Computed values

We ran r²SCAN+rVV10 on amorphous Si–Al–Mg–Sr–O–N (18.6 at.% Si, 10.2 at.% Al, 10.2 at.% Mg, 5.3 at.% Sr, 31.2 at.% O and 24.5 at.% N) (remark: a learned potential made the glass; this method failed its lab check; its conductivities tend to be low) and found that its Allen–Feldman thermal conductivity κ_AF at T = 600 K is 1.23 W/m-K.

When amorphous Al–Si–Y–O–N (20.4 at.% Al, 11.8 at.% Si, 7.1 at.% Y, 52.9 at.% O and 7.9 at.% N) is calculated with r²SCAN+rVV10 (remark: a learned potential made the glass; this method failed its lab check; its conductivities tend to be low), the Allen–Feldman thermal conductivity κ_AF at T = 600 K is 1.25 W/m-K.

When amorphous Ti–La–Al–O (20.5 at.% Ti, 11.1 at.% La, 4.3 at.% Al and 64.1 at.% O) is calculated with r²SCAN+rVV10 (remark: a learned potential made the glass; this method failed its lab check; its conductivities tend to be low), the Allen–Feldman thermal conductivity κ_AF at T = 600 K is 1.08 W/m-K.

When amorphous GeSb2Te4 is calculated with r²SCAN+rVV10 (remark: a learned potential made the glass; this method failed its lab check; its conductivities tend to be low), the Allen–Feldman thermal conductivity κ_AF at T = 100 K is 0.155 W/m-K, the Allen–Feldman thermal conductivity κ_AF at T = 150 K is 0.162 W/m-K, the Allen–Feldman thermal conductivity κ_AF at T = 200 K is 0.164 W/m-K, the Allen–Feldman thermal conductivity κ_AF at T = 250 K is 0.166 W/m-K, the Allen–Feldman thermal conductivity κ_AF at T = 400 K is 0.167 W/m-K and the Allen–Feldman thermal conductivity κ_AF at T = 500 K is 0.167 W/m-K.

When amorphous In–Ga–Al–O (27.6 at.% In, 8.4 at.% Ga, 4 at.% Al and 60 at.% O) is calculated with r²SCAN+rVV10 (remark: a learned potential made the glass; this method failed its lab check; its conductivities tend to be low), the Allen–Feldman thermal conductivity κ_AF at T = 600 K is 0.856 W/m-K.

We ran r²SCAN+rVV10 on amorphous GeTeSe (atomic ratio Ge:Te:Se = 34:20:46) (remark: a learned potential made the glass; this method failed its lab check; its conductivities tend to be low) and found that its Allen–Feldman thermal conductivity κ_AF at T = 600 K is 0.142 W/m-K.

When amorphous Hf–Si–Lu–Al–O (17.5 at.% Hf, 8 at.% Si, 4.9 at.% Lu, 4.5 at.% Al and 65.1 at.% O) is calculated with r²SCAN+rVV10 (remark: a learned potential made the glass; this method failed its lab check; its conductivities tend to be low), the Allen–Feldman thermal conductivity κ_AF at T = 100 K is 0.338 W/m-K, the Allen–Feldman thermal conductivity κ_AF at T = 150 K is 0.462 W/m-K, the Allen–Feldman thermal conductivity κ_AF at T = 200 K is 0.559 W/m-K, the Allen–Feldman thermal conductivity κ_AF at T = 250 K is 0.631 W/m-K, the Allen–Feldman thermal conductivity κ_AF at T = 400 K is 0.753 W/m-K and the Allen–Feldman thermal conductivity κ_AF at T = 500 K is 0.793 W/m-K.

We ran r²SCAN+rVV10 on amorphous Zn–Ga–Ge–O (28.9 at.% Zn, 8.9 at.% Ga, 6.7 at.% Ge and 55.6 at.% O) (remark: a learned potential made the glass; this method failed its lab check; its conductivities tend to be low) and found that its Allen–Feldman thermal conductivity κ_AF at T = 100 K is 0.465 W/m-K, its Allen–Feldman thermal conductivity κ_AF at T = 150 K is 0.592 W/m-K, its Allen–Feldman thermal conductivity κ_AF at T = 200 K is 0.672 W/m-K, its Allen–Feldman thermal conductivity κ_AF at T = 250 K is 0.725 W/m-K, its Allen–Feldman thermal conductivity κ_AF at T = 400 K is 0.807 W/m-K and its Allen–Feldman thermal conductivity κ_AF at T = 500 K is 0.831 W/m-K.

We ran r²SCAN+rVV10 on amorphous SiB3.5C5.5 (ρ = 2.907 g/cm³) (remark: a learned potential made the glass; this method failed its lab check; its conductivities tend to be low) and found that its Allen–Feldman thermal conductivity κ_AF at T = 100 K is 0.451 W/m-K, its Allen–Feldman thermal conductivity κ_AF at T = 150 K is 0.820 W/m-K, its Allen–Feldman thermal conductivity κ_AF at T = 200 K is 1.16 W/m-K, its Allen–Feldman thermal conductivity κ_AF at T = 250 K is 1.44 W/m-K, its Allen–Feldman thermal conductivity κ_AF at T = 400 K is 1.99 W/m-K and its Allen–Feldman thermal conductivity κ_AF at T = 500 K is 2.19 W/m-K.

We ran r²SCAN+rVV10 on amorphous Ti–Zr–Ta–O (16.3 at.% Ti, 11.4 at.% Zr, 4.9 at.% Ta and 67.5 at.% O) (remark: a learned potential made the glass; this method failed its lab check; its conductivities tend to be low) and found that its Allen–Feldman thermal conductivity κ_AF at T = 100 K is 0.459 W/m-K, its Allen–Feldman thermal conductivity κ_AF at T = 150 K is 0.670 W/m-K, its Allen–Feldman thermal conductivity κ_AF at T = 200 K is 0.825 W/m-K, its Allen–Feldman thermal conductivity κ_AF at T = 250 K is 0.937 W/m-K, its Allen–Feldman thermal conductivity κ_AF at T = 400 K is 1.12 W/m-K and its Allen–Feldman thermal conductivity κ_AF at T = 500 K is 1.18 W/m-K.

We ran r²SCAN+rVV10 on amorphous GeSbTeSe (atomic ratio Ge:Sb:Te:Se = 32:26:28:14) (remark: a learned potential made the glass; this method failed its lab check; its conductivities tend to be low) and found that its Allen–Feldman thermal conductivity κ_AF at T = 100 K is 0.148 W/m-K, its Allen–Feldman thermal conductivity κ_AF at T = 150 K is 0.155 W/m-K, its Allen–Feldman thermal conductivity κ_AF at T = 200 K is 0.157 W/m-K, its Allen–Feldman thermal conductivity κ_AF at T = 250 K is 0.159 W/m-K, its Allen–Feldman thermal conductivity κ_AF at T = 400 K is 0.160 W/m-K and its Allen–Feldman thermal conductivity κ_AF at T = 500 K is 0.160 W/m-K.

We ran r²SCAN+rVV10 on amorphous Zn73Sn22In5 oxide (remark: a learned potential made the glass; this method failed its lab check; its conductivities tend to be low) and found that its Allen–Feldman thermal conductivity κ_AF at T = 600 K is 0.886 W/m-K.